Simulation summary

crystal; symmetry; system; method; remark; result; experimental value
tetragonal InAlSb₂; P4̄m2; +1% uniaxial deformation along [100]; mBJ; -; hole effective mass (harmonic mean over directions) 0.162 mₑ; -
orthorhombic BaPbTi₂O₆; Pmm2; strained +3% in shear between [001] and [010]; PW91; doubtful; hole effective mass (harmonic mean over directions) 1.051 mₑ; -
hexagonal W₃MoTe₈; P6̄m2; +2.4% uniaxial deformation along [112̄0]; rev-vdW-DF2; -; "hole effective mass (harmonic mean over directions) 1.306 mₑ; strain energy 5.153 meV per atom; uniaxial stress (+ tensile, − compressive) 2.665 GPa"; -
tetragonal LuTaO₄ (lutetium tantalate); P4̄m2; -; r2SCAN; -; hole effective mass (harmonic mean over directions) 1.488 mₑ; -
wurtzite GaN; P63mc; -1% uniaxial strain along [11-20]; PBE; -; "hole effective mass (harmonic mean over directions) 0.410 mₑ; strain energy 1.056 meV per atom; uniaxial stress (+ tensile, − compressive) -2.817 GPa"; unstrained GaN (hexagonal, P63mc): hole mass 0.6 m_e (298 K)
monoclinic NiWO₄ (nickel tungstate); P2/c; -1.2% uniaxial deformation along [001]; r2SCAN; doubtful; hole effective mass (harmonic mean over directions) 2.274 mₑ; -
trigonal InGa₃Se₃S; P3m1; -; optB86b-vdW; -; hole effective mass (harmonic mean over directions) 0.236 mₑ; -
tetragonal Cu₂InAlTe₄; I4̄; +1.2% uniaxial deformation along [110]; LDA; -; hole effective mass (harmonic mean over directions) 0.128 mₑ; -
Mg2Zn2TeSe3; Fmm2; -; PBE; -; "hole effective mass (harmonic mean over directions) 0.339 mₑ; shear modulus (VRH average) 19.11 GPa; modulus of elasticity (Hill average) 50.48 GPa; ν (Hill average) 0.321; polycrystalline longitudinal sound velocity 4.146 km s⁻¹"; -
rhombohedral NiZnTi₂O₆; R3; -1% uniaxial deformation along [11̄00]; PBEsol; doubtful; hole effective mass (harmonic mean over directions) 2.180 mₑ; -
orthorhombic InGaPAs; I2₁2₁2₁; -0.5% uniaxial deformation along [010]; PBEsol; -; "hole effective mass (harmonic mean over directions) 0.075 mₑ; strain energy 0.136 meV per atom; uniaxial stress (+ tensile, − compressive) -0.325 GPa"; -
tetragonal Pb₂SnTiO₆; P4/mmm; -; LDA; -; hole effective mass (harmonic mean over directions) 0.454 mₑ; -
monoclinic Pb₄SSe₂Te; Pm; -; rev-vdW-DF2; -; hole effective mass (harmonic mean over directions) 0.242 mₑ; -
Zn3SeTe2; I-4m2; -; LDA; -; "hole effective mass (harmonic mean over directions) 0.187 mₑ; shear modulus (VRH average) 23.61 GPa; modulus of elasticity (Hill average) 62.56 GPa; stiffness matrix element C11 97.89 GPa; stiffness matrix element C12 32.79 GPa"; -
monoclinic CdSnSi₂O₇; C2; biaxially strained by +1.5% in the (001) plane; PBEsol; -; hole effective mass (harmonic mean over directions) 2.086 mₑ; -
trigonal Ba₃SrTa₂O₉; P3̄m1; -; PBEsol; doubtful; hole effective mass (harmonic mean over directions) 1.475 mₑ; -